{"compound": "Ca2IrNi", "space_group": "R3m", "system": "on the lattice of Sr2IrNi", "method": "rVV10", "remark": "without LO-TO splitting", "top optical phonon [cm-1]": 242}
{"compound": "Pt2NiGa", "space_group": "P4/mmm, #123", "system": "+6.75% shear, axes [001] and [100]", "method": "PBEsol+SOC", "calculated band gap [eV]": 0.00}
{"compound": "PbSnAs2", "space_group": "I-42d, #122", "system": "at the lattice parameters of CdSnAs2", "method": "r2SCAN", "remark": "without LO-TO splitting", "top optical phonon [cm-1]": 258}
{"compound": "Rb3YBr6", "space_group": "R-3, #148", "method": "HLE16", "calculated smallest direct gap [eV]": 4.851}
{"compound": "Mg2BeSTe2", "space_group": "Imm2, #44", "method": "HSE06", "mean electron mass [m_e]": 0.32}
{"compound": "MoSeTe", "space_group": "R3m, #160", "method": "LDA", "calculated band gap [eV]": 0.66}
{"compound": "TiAuAl", "space_group": "P63/mmc, #194", "method": "TPSS", "volume [Å³/atom]": 16.2}
{"compound": "RaMgPH", "space_group": "P3m1, #156", "system": "(0001) plane strained biaxially by +1%, remaining dimensions unchanged", "method": "r2SCAN+D3(BJ)", "static permittivity": 14.2}